* zircon-type hafnium(IV) silicate, V_Si-V_O, charge -3, spin 1/2, about Cs symmetry, nucleus: Si with 4 O at 1.63 Å, 2.93 Å from the atom with the most spin: DD-PBE0 on HSE06 geometries (remark: the isotropic part lacks core polarization) isotropic ²⁹Si hyperfine coupling a -47.4 MHz, axial ²⁹Si hyperfine coupling b (A∥ = a + 2b) -0.88 MHz